* adsorbate-free Ru (0001) facet, C atom (bonded to H, 2 C and Co; C-C 1.46 Å, C-Co 2.11 Å) of intact adsorbed CoCp2, coverage 0.99 per nm²: RPBE ΔSCF on r2SCAN+rVV10 geometries (remark: its lab check passed, but had no case like this; may be in another magnetic state) C 1s core-level binding energy (CLBE, Fermi-level reference, aligned to one measured peak) 285.00 eV
* α-cristobalite SiO₂(101) slab with single (Q3) silanols at a coverage of 4.9 nm⁻², C atom (in C5H5FeO3; bonded to H, O and 2 C; one of 2 alike) of the adsorbed product of the step O-Fe(C5H5)* + O3 → O-Fe(C5H5O3)* (earlier: FeCp2 binds at O-H and loses Cp as CpH), coverage 0.61 per nm²: HSE06 ΔSCF on r2SCAN+rVV10 geometries (remark: its lab check passed, but had no case like this; the product may have lower forms; less sure, as electrons probably drifted into a level that the hole pulls down) C 1s core ionization energy (relative to the vacuum level of the surface with no adsorbate, calibrated using one experimental peak) 292.17 eV
* Si(100)-(2×1) slab with one OH at the same end of every dimer in a row and one H at the opposite end, C atom (in C10H10Ni; bonded to H and 2 C, and to Si of the surface; one of 2 alike) of reacted NiCp2 (inserted into a surface Si-Si bond), coverage 0.85 per nm²: PBEsol ΔSCF on r2SCAN+rVV10 geometries (remark: its lab check passed, but had no case like this; the surface is metastable, as it has a lower form; other products may be lower) C 1s core ionization energy (relative to the vacuum level of the surface with no adsorbate, calibrated using one experimental peak) 288.78 eV
* clean (101̄0)-oriented GaN surface, C atom (bonded to O, and to N and Ga of the surface) of intact adsorbed CO, coverage 1.01 per nm²: PBEsol ΔSCF on r2SCAN+rVV10 geometries (remark: its lab check passed, but had no case like this) C 1s core ionization energy (relative to the vacuum level of the surface with no adsorbate, calibrated using one experimental peak) 291.57 eV
* hydroxylated monoclinic HfO2(001), with 7.6 bridging OH per nm², C atom (bonded to 2 C and N) of intact adsorbed aniline, coverage 0.95 per nm²: r2SCAN ΔSCF on r2SCAN+rVV10 geometries (remark: its lab check passed, but had no case like this) C 1s core ionization energy (relative to the vacuum level of the surface with no adsorbate, calibrated using one experimental peak) 291.11 eV
* AlN(0001) with 3/4 ML of F (1 ML = one per top-layer Al atom), C atom (in CH3; bonded to 3 H, and to Al of the surface) of reacted InMe3 (split into C2H6In (on Al and F) and CH3 (on Al)), coverage 1.00 per nm²: PBEsol ΔSCF on r2SCAN+rVV10 geometries (remark: its lab check passed, but had no case like this; the slab has an unscreened polarization field; the slab's own field lowers the top's lines by roughly 0.55 eV against the substrate's; other products may be lower) C 1s core ionization energy (relative to the vacuum level of the surface with no adsorbate, calibrated using one experimental peak) 288.70 eV
* (0001) face of wurtzite-structure ZnO after hydroxylation, carrying 5.6 OH bridges per nm², C atom (in CH3O; bonded to 3 H and O) of the adsorbed product of the step OH* + MeOH → OMe* + H2O, coverage 0.92 per nm²: HSE06 ΔSCF on r2SCAN+rVV10 geometries (remark: the slab has an unscreened polarization field; the slab's own field lowers the top's lines by roughly 0.2 eV against the substrate's; the product may have lower forms) C 1s core ionization energy (relative to the vacuum level of the surface with no adsorbate, calibrated using one experimental peak) 289.90 eV
* hydroxylated anatase TiO₂ (001) facet with 4.7 singly coordinated OH groups per nm², C atom (in C4H9O; bonded to 3 H and C; one of 3 alike) of the adsorbed product of the step OH* + tBuOH → OtBu* + H2O, coverage 0.78 per nm²: r2SCAN ΔSCF on r2SCAN+rVV10 geometries (remark: the real surface's full reconstruction is left out; the product may have lower forms) C 1s core ionization energy (relative to the vacuum level of the surface with no adsorbate, calibrated using one experimental peak) 289.84 eV
* amorphous InGaZnO4 with 6.9 OH per nm², C atom (in C6H15O3Ti; bonded to 3 H and C; one of 4 alike) of the adsorbed product of the step O-Ti(OiPr)3* + H2O → O-Ti(OH)(OiPr)2* + iPrOH (earlier: Ti(OiPr)4 binds at O-H and loses OiPr as iPrOH), coverage 0.86 per nm²: r2SCAN ΔSCF on r2SCAN+rVV10 geometries (remark: its lab check passed, but had no case like this; one small patch, and a learned potential made the glass; the surface is metastable, as it has a lower form; the product may have lower forms) C 1s core ionization energy (relative to the vacuum level of the surface with no adsorbate, calibrated using one experimental peak) 289.80 eV
* H-terminated Ge(100)-(2×1) (one H per dimer atom), C atom (in CH3; bonded to 3 H, and to Ge of the surface) of the adsorbed product of the step Ge-H* + AlMe2(OiPr) → Ge-Me* + AlHMe(OiPr), coverage 0.78 per nm²: HSE06 ΔSCF on r2SCAN+rVV10 geometries (remark: the product may have lower forms) C 1s core ionization energy (relative to the vacuum level of the surface with no adsorbate, calibrated using one experimental peak) 288.66 eV
* (0001)-oriented β-Si₃N₄ with surface concentrations of 6.0 × 10¹⁴ OH/cm² and 6.0 × 10¹⁴ NH/cm², C atom (in C12H33N4Zr; bonded to 3 H and N; C-N 1.44 Å; one of 3 alike) of reacted Zr(NEtMe)4 (turned into C12H33N4Zr (with H from the slab, on O)), coverage 0.67 per nm²: r2SCAN ΔSCF on r2SCAN+rVV10 geometries (remark: its lab check passed, but had no case like this; the surface is metastable, as it has a lower form; other products may be lower) C 1s core ionization energy (relative to the vacuum level of the surface with no adsorbate, calibrated using one experimental peak) 290.72 eV
* amorphous Al₂O₃ surface with F at an areal density of 7.2 atoms/nm², C atom (bonded to H, 2 C and Mg; C-C 1.40 to 1.43 Å, C-Mg 2.42 Å) of intact adsorbed MgCp2, coverage 0.90 per nm²: r2SCAN ΔSCF on r2SCAN+rVV10 geometries (remark: its lab check passed, but had no case like this; one small patch, and a learned potential made the glass; the surface is metastable, as it has a lower form; partly dissociated, with a bond stretched by over 18%; a bond of the surface opens) C 1s core ionization energy (relative to the vacuum level of the surface with no adsorbate, calibrated using one experimental peak) 290.82 eV
* adsorbate-free W (110) facet, C atom (bonded to 3 H and C; C-C 1.52 Å) of intact adsorbed AlEt3, coverage 0.88 per nm²: r2SCAN ΔSCF on r2SCAN+rVV10 geometries (remark: its lab check passed, but had no case like this; at best metastable, as a reacted form is lower) C 1s core-level binding energy (CLBE, Fermi-level reference, aligned to one measured peak) 284.64 eV
* hydroxylated β-Ga2O3(010), with 5.8 terminal OH and 5.8 bridging OH per nm², C atom (in C4H10GaO3; bonded to 3 H and C) of the adsorbed product of the step O-GaEt2* + O3 → O-GaEt(CH2CH2-OOOH)* (earlier: GaEt3 binds at O-H and loses Et as C2H6), coverage 0.73 per nm²: HSE06 ΔSCF on r2SCAN+rVV10 geometries (remark: its lab check passed, but had no case like this; the product may have lower forms) C 1s core ionization energy (relative to the vacuum level of the surface with no adsorbate, calibrated using one experimental peak) 289.62 eV
* adsorbate-free Ta (110) facet, C atom (in C5H12AlO; bonded to 3 H and C) of reacted AlMe2(OiPr) (split into C5H12AlO (on Ta) and H (on Ta)), coverage 0.81 per nm²: PBEsol ΔSCF on r2SCAN+rVV10 geometries (remark: its lab check passed, but had no case like this; other products may be lower) C 1s core-level binding energy (CLBE, Fermi-level reference, aligned to one measured peak) 285.19 eV
* adsorbate-free Co (0001) facet, C atom (bonded to 2 H and 2 C; one of 2 alike) of intact adsorbed (benzene)(1,3-cyclohexadiene)ruthenium, coverage 1.19 per nm²: RPBE ΔSCF on r2SCAN+rVV10 geometries (remark: its lab check passed, but had no case like this; partly dissociated, with a bond stretched by over 18%; the hole is probably overscreened in this small cell; a charge-transfer final state, so the main line may lie higher) C 1s core-level binding energy (CLBE, Fermi-level reference, aligned to one measured peak) 284.83 eV